{"compound": "single molybdenum atom substituted into the ruthenium lattice 4.2 Å beneath the (0001) face", "method": "rev-vdW-DF2", "Δz of Mo from the topmost clean-surface atoms (positive outward) [angstrom]": -4.18, "Mo off-centering distance [angstrom]": 0.01, "Mo–Ru NN distance [angstrom]": 2.66, "Mo Bader charge [e]": 0.74, "maximal displacement magnitude among host atoms [angstrom]": 0.03}
{"compound": "Mo_Ru in RuSi(110) (CsCl type, Ru/Si termination, depth 2.2 Å)", "method": "rev-vdW-DF2", "Δz of Mo from the topmost clean-surface atoms (positive outward) [angstrom]": -2.21, "Mo off-centering distance [angstrom]": 0.00, "Mo–Si NN distance [angstrom]": 2.49, "Mo–Ru NN distance [angstrom]": 2.95, "Mo Bader charge [e]": 0.03, "maximal displacement magnitude among host atoms [angstrom]": 0.07}
{"compound": "one Mo atom filling a single Sc vacancy 0.2 Å beneath the Al/Sc-terminated (111) facet of Al3Sc", "method": "rev-vdW-DF2", "Δz of Mo from the topmost clean-surface atoms (positive outward) [angstrom]": -0.56, "Mo off-centering distance [angstrom]": 0.32, "Mo–Al NN distance [angstrom]": 2.61, "Mo Bader charge [e]": -1.47, "maximal displacement magnitude among host atoms [angstrom]": 0.09}